According to PBEsol+D3(BJ), NaCuS (F-43m) has an electron effective mass of 0.09 m_e.
Experimentally, unstrained CdSe (wurtzite, P63mc) has an electronic permittivity of 5.8 and a refractive index of 2.55 (at 860 nm). At the r2SCAN meta-GGA level, CdSe (R3m) (at the lattice parameters of CdS) shows a mean electronic relative permittivity of 6.316 and a long-wavelength refractive index (mean over directions) of 2.513.